Compound; Space group; System; Functional; Remark; Result
InGaZnO₄ in the amorphous phase; -; "O atom (neighbours Ga at 1.95 Å (which has 3 O), Ga at 1.96 Å (5 O), In at 2.06 Å (4 O); 2.37 Å from the defect) at an O vacancy (charge 0; the missing O was bonded to 2 In, 1 Ga and 1 Zn; nearest metals Ga at 1.4 Å, In at 2.0 Å, Zn at 2.5 Å, In at 2.7 Å and Zn at 3.2 Å)"; HSE06 ΔSCF on r2SCAN geometries; "not checked against measurements; a learned potential made the glass"; oxygen 1s core-level binding energy minus its mean value in the film without defects -0.19 eV
α-Al2O3; R-3c; interstitial Ru, charge +2, atom: O with 4 Al at 1.89 to 2.07 Å and 1 Ru at 2.05 Å, 2.0 Å from the defect; HSE06 ΔSCF on r2SCAN geometries; such values missed their lab check; EB(O 1s) − EB(O 1s, perfect crystal) 1.28 eV
baddeleyite-type hafnium oxide; -; magnesium-vacancy pair (Mg_Hf–V_O), charge 0, on the O site with 3 Hf at 2.04 to 2.14 Å, atom: O with 2 Hf at 2.01 to 2.09 Å and 1 Mg at 2.05 Å, 2.1 Å from the defect; r2SCAN ΔSCF; such values missed their lab check; "O 1s binding energy shift with respect to the corresponding site in the pristine bulk -0.57 eV; O 1s XPS chemical shift vs. the mean of all oxygen sites in the defect-free crystal -0.82 eV; O 1s BE shift due to initial-state effects, relative to the same lattice site in the pristine bulk -0.58 eV; screening contribution to the O 1s binding-energy shift with respect to the corresponding site in the pristine crystal 0.01 eV"
α-quartz silica; -; magnesium at the silicon position (Mg_Si), charge -2, atom: O with 1 Si at 1.55 Å and 1 Mg at 1.90 Å, 1.9 Å from the defect; HSE06 ΔSCF on r2SCAN geometries; such values missed their lab check; EB(O 1s) − EB(O 1s, perfect crystal) -4.36 eV
amorphous multicomponent oxide with In, Ga and Zn cations in a mole ratio of 5:1:6; -; "O atom (neighbours Zn at 1.93 Å (which has 4 O), Zn at 1.95 Å (3 O), In at 2.06 Å (4 O); 3.0 Å from the defect) at an O vacancy holding one H (charge -1; as H on metal; the missing O was bonded to 1 In, 1 Ga and 1 Zn; nearest metals Ga at 1.8 Å, Zn at 2.1 Å, In at 2.7 Å, In at 3.0 Å and Zn at 3.0 Å)"; r2SCAN ΔSCF; "not checked against measurements; a learned potential made the glass; it may ionize in a larger cell; metals trap two of the electrons, and in HSE06 such forms are almost never as stable as charge +1; includes a lasting rearrangement of the glass; without the cell's charged background, about 0.2 eV higher per unit of positive charge"; oxygen 1s core-level binding energy minus its mean value in the film without defects 0.16 eV
In₂O₃ in the amorphous phase; -; "O atom (neighbours In at 2.12 Å (which has 6 O), In at 2.19 Å (6 O), In at 2.22 Å (6 O), In at 2.30 Å (6 O); 2.67 Å from the defect) at interstitial H (charge -1; as H on metal; nearest metals In at 1.8 Å, In at 2.0 Å, In at 2.2 Å, In at 3.0 Å and In at 3.4 Å)"; HSE06 ΔSCF on r2SCAN geometries; "not checked against measurements; a learned potential made the glass; usually not the lowest form at this charge; includes a lasting rearrangement of the glass; without the cell's charged background, about 0.2 eV higher per unit of positive charge"; oxygen 1s core-level binding energy minus its mean value in the film without defects -0.18 eV
amorphous Al₂O₃ film on amorphous InGaZnO₄; -; "O atom (bonded to 1 H at 1.00 Å, 1 Sn at 1.97 Å and 1 Zn at 2.03 Å; bonded to the added H and Sn; 0.6 Å into the amorphous InGaZnO4 from the interface) at Sn on Ga's site with added H (charge +2; 0.5 Å into the amorphous InGaZnO4 from the interface) in a stack"; r2SCAN ΔSCF on HSE06 geometries; "atoms' shifts narrowly missed their lab check; one small model of the interface; includes a wider rearrangement of the stack; atoms move off their sites"; ΔEB(O 1s) referenced to the average line position inside the a-InGaZnO₄ layer without the defect 1.62 eV